- OH-terminated α-cristobalite SiO2(101) with 4.9 single Si-OH groups per nm², band of the bend of OH bonded to Hf (the lower in wavenumber of 2 such; one mode per cell) at the reacting site after the step O-Hf(C5H5)(OH)2* + H2O → O-Hf(OH)3* + CpH (earlier: HfCp(NMe2)3 binds at O-H and loses NMe2 as HNMe2, then H2O replaces the grafted group's NMe2 with OH, releasing HNMe2 (twice)), A_cell = 1.6 nm²: PBEsol (remark: not checked against measurements; the product may have lower forms; rough, from few k-points) in-plane infrared intensity Ix + Iy per cell 150 km/mol
- amorphous Si3N4 with 4.3 NH2/nm² and 4.3 NH/nm², band of the symmetric N-H stretch of NH2 bonded to Si (the higher in wavenumber of 2 such; one mode per cell) at the reacting site after the step N-H* + SiMe3(NMe2) → N-SiMe3* + HNMe2, A_cell = 1.2 nm²: PBEsol (remark: not checked against measurements; one small patch, and a learned potential made the glass; the product may have lower forms; rough, from few k-points) in-plane infrared intensity Ix + Iy per cell 44 km/mol